- C$_{16}$H$_{15}$ClN$_2$O$_6$ in P$\bar{1}$: r2SCAN+rVV10 shifted to the HSE06 gap calculated energy difference ΔE (absorption onset minus band gap) 0.82 eV, lowest photon energy with direct absorption coefficient α$_{dir}$ ≥ 10 μm⁻¹ 4.15 eV, direct-transition absorption coefficient α(589 nm) 0.00 per μm, ideal solar cell efficiency for a 0.5 μm thick absorber with direct absorption only 3.2 %
- SrMoF$_6$ in P312: r2SCAN+U shifted to the HSE06 gap calculated energy difference ΔE (absorption onset minus band gap) 3.20 eV, lowest photon energy with direct absorption coefficient α$_{dir}$ ≥ 10 μm⁻¹ 5.74 eV, direct-transition absorption coefficient α(589 nm) 0.00 per μm, ideal solar cell efficiency for a 0.5 μm thick absorber with direct absorption only 0.3 %
- SrPu2H8 in C2/m: r2SCAN shifted to the HSE06 gap calculated energy difference ΔE (absorption onset minus band gap) 0.26 eV, lowest photon energy with direct absorption coefficient α$_{dir}$ ≥ 10 μm⁻¹ 2.80 eV, direct-transition absorption coefficient α(589 nm) 0.00 per μm, ideal solar cell efficiency for a 0.5 μm thick absorber with direct absorption only 6.6 %
- BaNd2ZnS5 in I4/mcm: r2SCAN shifted to the HSE06 gap (remark: 4f levels left out) calculated energy difference ΔE (absorption onset minus band gap) 1.05 eV, lowest photon energy with direct absorption coefficient α$_{dir}$ ≥ 10 μm⁻¹ 3.45 eV, direct-transition absorption coefficient α(589 nm) 0.00 per μm, ideal solar cell efficiency for a 0.5 μm thick absorber with direct absorption only 5.1 %